Simulation summary

Formula	Space group	Theory	Result
tetragonal BaCu2F8	I422	DFT (r2SCAN)	pressure coefficient of the band gap dE_g/dP -8.9 meV/GPa; calculated dE_g/d ln V 0.22 eV; calculated aV (lowest direct gap) 0.04 eV; bulk modulus of elasticity 25.1 GPa
CaVSb2O8	Cmmm	r2SCAN+U	pressure coefficient of the band gap dE_g/dP 3.9 meV/GPa; calculated dE_g/d ln V -0.67 eV; calculated aV (lowest direct gap) -1.18 eV; slope of ln(magnetic moment) vs. ln(volume) 0.30; bulk modulus of elasticity 172 GPa